Simulation summary

[r2SCAN+rVV10] clean Ru(0001), tricarbonyl(2,3-dimethylbutadiene)ruthenium adsorbed on a full inhibitor layer of acetylacetone (enol) (bound by Hacac → C5H7O2* + ½ H2; 2.5 per nm²), less one molecule per cell,, A = 1.57 nm² per cell (remark: it binds more strongly between the inhibitors; the inhibitors move aside, over an unknown barrier): minimum interatomic distance between C of the adsorbed molecule and Ru of the substrate surface = 1.93 Å, shortest Ru(molecule)–Ru(surface) distance = 2.65 Å, height of the precursor Ru atom above the topmost heavy atom of the undisturbed layer = -0.4 Å, adsorbate net charge from Bader analysis = -0.85 e